Computed values

A neutral $\mathrm{V_{P}}$ center in Mg$_4$P$_2$Se (space group P4/mmm) (28-atom cell, from the pure elements) was studied in PBE+D3(BJ) (remark: doubtful: it includes the strain energy of another functional's geometry), where its defect formation energy equals 0.46 eV.

Within PBE, a neutral K-on-Cs antisite in CsK3Cl4 (space group Pm-3m) (32-atom cell, from the pure elements) is found to have a defect formation energy of -0.29 eV.

Within PBE, a neutral $\mathrm{Li_{i}}$ center in lithium iron arsenide (LiFeAs) (space group P4/nmm) (24-atom cell, from the pure elements) (remark: doubtful) is found to have a defect formation energy of 0.11 eV.

A neutral $\mathrm{V_{La}}$ center in LaYCu$_2$Sb$_4$ (space group P4mm) (32-atom cell, from the pure elements) was studied in PBEsol, where its defect formation energy equals 4.14 eV.

Within PBE, a neutral $\mathrm{P_{i}}$ center in molybdenum phosphide (MoP) (space group Amm2) (under +2% of biaxial strain in the (10-10) plane, 32-atom cell, P-rich) is found to have a defect formation energy of 4.33 eV.

Within PBEsol, a neutral Li interstitial in SiGe (space group P63mc) (32-atom cell, Si-rich) is found to have a defect formation energy of 0.09 eV.

A neutral $\mathrm{V_{Cd}}$ center in MgCdSn$_2$O$_6$ (space group R3) (40-atom cell, from the pure elements) was studied in MACE-MPA-0 (machine-learned potential), where its defect formation energy equals 4.31 eV.

A neutral Li vacancy (8-fold site) in Li2Ga (space group Cmcm) (36-atom cell, Ga-rich) was studied in PET-OMat-S (machine-learned potential), where its defect formation energy equals 0.19 eV.

Within LAK, a neutral Nb-on-Al antisite in full-Heusler NbFe2Al (space group Fm-3m) (32-atom cell, from the pure elements) (remark: doubtful: it includes the strain energy of another functional's geometry) is found to have a defect formation energy of 4.26 eV.

A neutral Ge vacancy (site 1 of 3) in SiGe7 (space group R3m) (under +1.6% of biaxial strain in the (111) plane, 32-atom cell, Si-rich) was studied in optB88-vdW (remark: doubtful: it includes the strain energy of another functional's geometry), where its defect formation energy equals 2.24 eV.

Within PBE, a neutral Sb vacancy in LaZnSbO (space group P4/nmm) (32-atom cell, from the pure elements) (remark: doubtful) is found to have a defect formation energy of 1.45 eV.

A neutral Ti vacancy in TiS3 (space group P21/m) (32-atom cell, Ti-rich) was studied in LDA (remark: doubtful: it includes the strain energy of another functional's geometry), where its defect formation energy equals 6.98 eV.

Within SevenNet-0 (machine-learned potential), a neutral $\mathrm{Ni_{Hf}}$ center (site 1 of 2) in Hf$_4$Ni$_4$Si$_3$Ge (space group P$\bar{4}$3m) (24-atom cell, from the pure elements) is found to have a defect formation energy of 2.66 eV.

Within PBE, a neutral $\mathrm{Si_{Ge}}$ center (site 1 of 3) in Si$_2$CGe (space group P3m1) (36-atom cell, from the pure elements) is found to have a defect formation energy of -0.29 eV.

A neutral $\mathrm{V_{Mg}}$ center in MgMnTi$_2$O$_6$ (space group R3) (40-atom cell, from the pure elements) was studied in PBE, where its defect formation energy equals 4.46 eV.

Within PBEsol, a neutral $\mathrm{C_{i}}$ center in L12 MnNi$_3$ (space group Pm$\bar{3}$m) (32-atom cell, Ni-rich) is found to have a defect formation energy of 0.32 eV.

Within LDA, a neutral $\mathrm{V_{Ti}}$ center in hexagonal titanium diboride (24-atom cell, B-rich) (remark: doubtful: it includes the strain energy of another functional's geometry) is found to have a defect formation energy of 2.78 eV.

A neutral $\mathrm{V_{N}}$ center (site 3 of 4) in ordered In$_{0.75}$Ga$_{0.25}$N (space group P3m1) (32-atom cell, from the pure elements) was studied in SevenNet-l3i5 (machine-learned potential), where its defect formation energy equals 1.88 eV.

A neutral Sn-on-Ti antisite in TiSn2Se6 (space group P-3m1) (36-atom cell, from the pure elements) was studied in LDA (remark: doubtful: it includes the strain energy of another functional's geometry), where its defect formation energy equals 2.12 eV.

Within MACE-MPA-0 (machine-learned potential), a neutral $\mathrm{In_{Ga}}$ center (next to 1 As and 3 Sb) in In$_2$Ga$_2$AsSb$_3$ (space group P1) (32-atom cell, from the pure elements) is found to have a defect formation energy of 0.12 eV.

Within PBEsol, a neutral $\mathrm{Cu_{i}}$ center in CsAg$_2$I$_3$ (space group Cmcm) (24-atom cell, from the pure elements) is found to have a defect formation energy of 2.08 eV.

Within PBE, a neutral $\mathrm{V_{Y}}$ center in AuCu3-type YPt$_3$ (32-atom cell, Pt-rich) (remark: doubtful: it includes the strain energy of another functional's geometry) is found to have a defect formation energy of 1.11 eV.

A neutral $\mathrm{V_{N}}$ center (next to 2 Hf and 4 Zr) in ordered Hf$_{0.5}$Zr$_{0.5}$N (space group P$\bar{1}$) (32-atom cell, from the pure elements) was studied in PBE, where its defect formation energy equals 2.97 eV.

Within PBEsol, a neutral $\mathrm{O_{i}}$ center in B8 magnesium telluride (48-atom cell, Mg-rich) is found to have a defect formation energy of -1.71 eV.

A neutral $\mathrm{V_{Se}}$ center (site 3 of 3) in a sheet of ordered As$_2$S$_{1.5}$Se$_{1.5}$ (30-atom cell, from the pure elements) was studied in RPBE+D3 (remark: doubtful: it includes the strain energy of another functional's geometry), where its defect formation energy equals 1.04 eV.

Within PBEsol, a neutral $\mathrm{Ti_{Ta}}$ center in TiTaC$_2$ (space group R$\bar{3}$m) (28-atom cell, from the pure elements) is found to have a defect formation energy of -0.50 eV.

A neutral $\mathrm{V_{Te}}$ center (site 3 of 3) in ordered In$_2$Te$_{2.5}$S$_{0.5}$ (space group Cm) (30-atom cell, from the pure elements) was studied in PBE (remark: doubtful: it includes the strain energy of another functional's geometry), where its defect formation energy equals 0.71 eV.

Within SCAN, a neutral $\mathrm{V_{Zr}}$ center in ordered Zr$_{0.5}$Ti$_{0.5}$S$_2$ (space group P$\bar{3}$m1) (24-atom cell, from the pure elements) (remark: doubtful: it includes the strain energy of another functional's geometry) is found to have a defect formation energy of 9.28 eV.

Within PBEsol, a neutral $\mathrm{Au_{Pt}}$ center (next to 12 Pt) in Pt$_7$Au (space group Fm$\bar{3}$m) (32-atom cell, Au-rich) is found to have a defect formation energy of 0.35 eV.

Within PET-OMat-S+D3(BJ) (machine-learned potential), a neutral Ga vacancy (next to 1 As and 3 P) in Ga3PAs2 (space group P3m1) (under +0.5% of biaxial strain in the (0001) plane ({111} on the underlying cubic axes), 24-atom cell, from the pure elements) is found to have a defect formation energy of 3.83 eV.

Within PET-OMat-S+D3(BJ) (machine-learned potential), a neutral $\mathrm{Se_{Te}}$ center in Mo$_2$S$_2$SeTe (space group P3m1) (24-atom cell, from the pure elements) is found to have a defect formation energy of -0.87 eV.

A neutral $\mathrm{H_{i}}$ center in magnesium oxide (MgO) (space group P4$_2$/mnm) (32-atom cell, Mg-rich) was studied in MACE-MPA-0 (machine-learned potential), where its defect formation energy equals 1.11 eV.